Simulation summary

| Crystal | Space group | System | Functional | Remark | Result |
|---|---|---|---|---|---|
| tetragonal Ru₂Al₃ | #139 | vacancy-mediated migration of Sn, on Al's site, paired with a vacancy of Al | DFT-r2SCAN | this method missed its lab check; an upper bound | activation energy of diffusion at a fixed vacancy concentration 1.22 eV |
| amorphous Ga-Zn mixed oxide with a molar Ga-to-Zn ratio of 2:1 | - | O atom (bonded to 3 Ga; 3.05 Å from the defect) at interstitial H (charge -1; as a hydroxyl; nearest metals Ga at 2.4 Å, Ga at 2.5 Å, Ga at 2.6 Å, Ga at 2.8 Å and Zn at 3.0 Å) | DFT-r2SCAN | not checked against measurements; a learned potential made the glass; metals trap two of the electrons; includes a lasting rearrangement of the glass; without the cell's charged background, about 0.2 eV higher per unit of positive charge; with the core hole its sign may differ | initial-state oxygen 1s core-electron binding energy minus its mean value in the film without defects 0.65 eV; initial-state O 1s core-level binding energy shift relative to the same atom in the defect-free structure 0.01 eV |
| amorphous In-Zn oxide (In:Zn = 2:1) | - | Zn atom (neighbours O at 1.92, 1.94, 1.96 and 2.09 Å; nearest metal Zn at 2.97 Å; 2.47 Å from the defect) at interstitial H (charge +1; as a hydroxyl; nearest metals Zn at 2.4 Å, Zn at 2.5 Å, Zn at 2.5 Å, In at 2.8 Å and Zn at 2.9 Å) | HSE06 ΔSCF on r2SCAN geometries | not checked against measurements; a learned potential made the glass; without the cell's charged background, about 0.2 eV higher per unit of positive charge | Zn 2p XPS binding energy shift vs. the mean over Zn atoms in the defect-free film 0.25 eV |
| amorphous In-Ga-Zn-O (In:Ga:Zn = 3:1:1) | - | O atom (bonded to 3 In at 2.03 to 2.11 Å), defect-free, quenched sample 8 | HSE06 on r2SCAN geometries | such values missed their lab check; a learned potential made the glass | ¹⁷O quadrupolar coupling constant C_Q 5.55 MHz |
| α-GaN | - | complex of a Zn atom occupying a Ga lattice site and a Mg atom occupying a Ga lattice site, charge 0, spin 1, about Cs symmetry, nucleus: Mg with 4 N at 2.02 to 2.09 Å, part of the defect, 2.09 Å from the atom with the most spin | DFT-HSE06 | probably depends on the cell's size; the isotropic part lacks core polarization | isotropic HFCC of magnesium-25 2.79 MHz; anisotropic ²⁵Mg hyperfine coupling constant b (A∥ = a + 2b) -0.64 MHz |
| Si/Ti-terminated (131) surface of C54-structured TiSi₂ containing one Sn-on-Si point defect at a depth of 2.8 Å | - | axes a < b < c | rev-vdW-DF2 | - | vertical position of Sn above the clean surface's outermost atoms -2.78 angstrom; off-site relaxation distance of tin 0.04 angstrom; distance from the tin atom to its nearest silicon neighbor 2.64 angstrom; distance from the tin atom to its nearest titanium neighbor 2.66 angstrom; atoms-in-molecules (AIM) charge of tin -0.27 e; maximum displacement of the host atoms 0.27 angstrom |
| hydroxylated α-cristobalite SiO₂(101) (single silanols, 4.9 OH/nm²) | - | band of the rock of CH3 bonded to Si (the highest in wavenumber of 3 such; 3 modes per cell) at the reacting site before the step O-SiMe3* + AlMe3 → O-AlMe2* + SiMe4 (earlier: SiMe3(NMe2) binds at O-H and loses NMe2 as HNMe2), 1.6 nm² cell | r2SCAN+rVV10 | such values missed their lab check in r2SCAN+rVV10 | lowest harmonic frequency in the band 852 cm^-1; harmonic wave number of the uppermost mode in the band 875 cm^-1; harmonic vibrational frequency for an electric field normal to the surface 875 cm^-1; harmonic wavenumber for an electric field parallel to the surface 855 cm^-1 |
| amorphous In-Ga mixed oxide with a molar In-to-Ga ratio of 1:5 | - | O atom (bonded to 3 Ga at 1.82 to 1.96 Å), defect-free, quenched sample 8 | HSE06 on r2SCAN geometries | such values missed their lab check; a learned potential made the glass | ¹⁷O quadrupolar coupling constant C_Q 6.37 MHz |
| diamond-cubic Ge | #227 | vanadium at an interstitial site, at the measured lattice, charge +1, spin 2, about Td symmetry, nucleus: Ge with 4 Ge at 2.43 to 2.45 Å, 5.01 Å from the atom with the most spin, mean of 4 alike | PBEsol on HSE06 geometries | not a gapped ground state in this method | integrated spin magnetization in the atom's Voronoi volume 0.018 electrons |
| atomic H adsorbed on Ru/Si-terminated CsCl-type RuSi(110) precovered with 12.3 Si per nm² | - | 0.97 nm² cell | RPBE//rev-vdW-DF2 | the same calculation in rev-vdW-DF2 missed its lab check on clean surfaces | ΔE_f (vs. H₂(g)) -0.17 eV; E_ads − E_ads(clean surface), positive if weaker -0.08 eV |
| atomic Cl adsorbed on Al/Co-terminated CoAl(110) precovered with 7.7 Cl per nm² | - | 0.91 nm² cell | rev-vdW-DF2 | - | Bader charge on the adsorbate (net) -0.70 e; Δφ on adsorption 0.06 eV; highest unscaled harmonic adsorbate frequency ω_max 230 cm^-1 |
| polar orthorhombic ZrO₂ doped with 3.12% Mg (cation-site basis) with both compensating (1.56%) and uncompensated (3.12%) vacancies on the O sites | - | stress-free, one quasi-random Zr31MgO61 cell, single domain, axis 1 the long one and 3 along the polarization as counted from fluorite | DFT-HSE06 | not checked against measurements | elastic stiffness C44 74 GPa; elastic stiffness C55 65 GPa; elastic stiffness C66 103 GPa |